Calculated properties

bimolecular gas-phase exchange ScBr3 + SiF4 → ScBr2F + SiBrF3
functional: PBE0-D3(BJ)//ωB97X-D3(BJ)
remark: not checked against measurements; the saddle lies below the separated products; part of the path wasn't followed, so the barrier may be higher
relative enthalpy ΔH of the singlet TS at 298 K (separated reactants as zero): 7.7 kJ/mol

gas-phase ligand exchange Ir(acac)(CO)2 + TiCl4 → IrCl(CO)2 + Ti(acac)Cl3, acac: acetylacetonate
functional: PW6B95-D3(BJ)//ωB97X-D3(BJ)
remark: not checked against measurements
H(TS) − ΣH(isolated starting reactants) at 298 K for step 1 of 2 on the singlet path: 18.2 kJ/mol

the gas-phase ligand exchange SiH(CH3)3 + SiCl(CH3)3 → SiHCl(CH3)2 + Si(CH3)4
functional: r²SCAN-D4//ωB97X-D3(BJ)
remark: not checked against measurements
H(TS) − ΣH(isolated starting reactants) at 298 K for step 2 of 2 on the singlet path: 209.5 kJ/mol

gas-phase silyl group transfer between IrCl(CO)3 and SiH2Cl2 producing Ir(SiHCl2)(CO)3 and HCl
functional: PBE0-D3(BJ)//ωB97X-D3(BJ)
remark: not checked against measurements
H(TS) − ΣH(isolated starting reactants) at 298 K for step 1 of 2 on the singlet path: 8.3 kJ/mol

gas-phase insertion of Rh(acac) into H2S to form RhH(acac)(SH), acac: acetylacetonate
functional: r²SCAN-D4//ωB97X-D3(BJ)
remark: the same calculation in ωB97M-V missed its lab check on activation energies; a ground state's spin is unsure
H(TS) − ΣH(isolated starting reactants) at 298 K for step 2 of 2 on the singlet path: -162.7 kJ/mol

the gas-phase ligand exchange Hf(N(CH3)2)4 + BCl3 → Hf(N(CH3)2)3Cl + BCl2N(CH3)2
functional: r²SCAN-D4//ωB97X-D3(BJ)
remark: not checked against measurements
H(TS) − ΣH(isolated starting reactants) at 298 K for step 2 of 2 on the singlet path: -147.3 kJ/mol

bimolecular gas-phase exchange BBr3 + TiCl4 → BBr2Cl + TiBrCl3
functional: PBE0-D3(BJ)//ωB97X-D3(BJ)
remark: not checked against measurements
H(TS) − ΣH(isolated starting reactants) at 298 K for step 2 of 2 on the singlet path: 18.5 kJ/mol

the gas-phase oxidative addition Rh(EtCp)(CO) + CH4 → RhH(EtCp)(CH3)(CO)
functional: ωB97M-V//ωB97X-D3(BJ)
remark: this method missed its lab check on activation energies
H(TS) − ΣH(isolated starting reactants) at 298 K for step 2 of 2 on the singlet path: -22.1 kJ/mol